Calculated properties

1. alpha-Al2O3 [R-3c], Ca on Al's site next to F on O's site, charge +2, spin 1, about C1 symmetry, nucleus: O with 4 Al at 1.88 to 2.13 Å and 1 O at 2.14 Å, 7.11 Å from the atom with the most spin: HSE06 hybrid DFT a_iso(¹⁷O) -28.6 MHz, ¹⁷O anisotropic hfi parameter (A∥ − a)/2 -39.6 MHz, ¹⁷O quadrupole coupling constant -8.40 MHz, quadrupole asymmetry parameter 0.41, spin density integrated over the atom's Voronoi cell 0.481 electrons, integrated s spin density inside the atomic PAW sphere 0.010 electrons
2. monoclinic hafnium oxide [P21/c], Nb incorporated on the Hf sublattice complexed with Mg incorporated on the Hf sublattice, charge 0, spin 1/2, about C1 symmetry, nucleus: O with 3 Hf at 2.03 to 2.16 Å, 2.88 Å from the atom with the most spin: DD-PBE0 on HSE06 geometries (remark: this charge is never the stable one) a_iso(¹⁷O) -4.42 MHz, ¹⁷O anisotropic hfi parameter (A∥ − a)/2 -5.24 MHz, ¹⁷O quadrupole coupling constant -0.95 MHz, spin density integrated over the atom's Voronoi cell 0.029 electrons
3. baddeleyite (zirconia), Ga incorporated on the Zr sublattice complexed with Al incorporated on the Zr sublattice, charge -1, spin 1/2, about C1 symmetry, nucleus: O with 1 Ga at 1.91 Å and 2 Zr at 2.13 to 2.19 Å, 2.56 Å from the atom with the most spin: HSE06 hybrid DFT (remark: this charge is never the stable one) a_iso(¹⁷O) -16.5 MHz, ¹⁷O anisotropic hfi parameter (A∥ − a)/2 -12.6 MHz, ¹⁷O quadrupole coupling constant -4.17 MHz, quadrupole asymmetry parameter 0.54, spin density integrated over the atom's Voronoi cell 0.070 electrons, integrated s spin density inside the atomic PAW sphere 0.003 electrons